DFT results

| Crystal | Case | Functional | Remark | G(products) − G(reactants) at 25 °C with each gas at 1 bar [eV] | G(products) − G(reactants) at 400 °C with each gas at 1 bar [eV] | G(products) − G(reactants) at 900 °C with each gas at 1 bar [eV] |
|---|---|---|---|---|---|---|
| densified amorphous SiO2 | reaction Si-O + H2 → Si-H + H-O of one molecule with one Si-O bond, at one 1.65 Å bond picked for a low transition state, with the attacked Si bonded to 4 O, and the leaving O to 2 Si at an angle of 123° to the bond | r2SCAN+rVV10 | this method missed its lab check on reaction energies; the glass is a bond-switching model | 0.83 | 1.28 | 1.89 |
| SrTiO3 with an amorphous structure | reaction Ti-O + HCl → Ti-Cl + H-O of one molecule with one Ti-O bond, at one 2.12 Å bond picked as typical, with the attacked Ti bonded to 5 O, and the leaving O to 2 Ti and 2 Sr at angles of 97°, 100° and 134° to the bond | r2SCAN+rVV10 | this method missed its lab check on reaction energies; a learned potential made the glass; other bonds change too; the search is unsure in glasses with a metal; the molecule falls apart with no barrier | 0.37 | 0.98 | 1.76 |